formula; case; theory; remark; result
aqueous cleavage of the Ga-O bond of Ga(OH)2(H2O)-OZn(OH)(H2O)2 (a cluster model of an oxide of In, Ga, Zn or Sn, such as IGZO or ITO) by H2O2 (keeping its O-O bond); 3 additional explicit water molecules, 1 M etchant, pathway in which the metal first binds the incoming group; ωB97M-V/SMD//B3LYP-D4; "this method missed its lab check; includes the metal's uptake of water; the metal may hold too few waters; forms with a further bridge, which can be much lower, were left out"; "electronic energy of TS1 (Ga–O bond formation and H transfer) relative to the separated reactants -55.8 kJ/mol; electronic energy of TS2 (Ga-O bond cleavage) relative to the separated reactants -32.3 kJ/mol"
the aqueous cleavage of the Ga-O bond of Ga(OH)2(H2O)-OGa(OH)2(H2O) (a cluster model of Ga2O3) by HF2⁻ with NH4⁺; 3 further explicit waters, etchant at 1 mol/L, its parts already together, a path on which the metal first binds the new group; ωB97M-V/SMD//B3LYP-D4; "this method missed its lab check; includes the metal's uptake of water; the metal may hold too few waters; forms with a further bridge, which can be much lower, were left out"; "electronic energy of transition state 1 (gallium–fluorine bond formation) referenced to the infinitely separated reactants -100.1 kJ/mol; ΔE_elec(separated reactants → IM1, bond unbroken, new metal-bound group other than H2O) -127.3 kJ/mol; TS2 electronic energy relative to separated reactants (Ga-F bond forming, H transfer) -93.6 kJ/mol"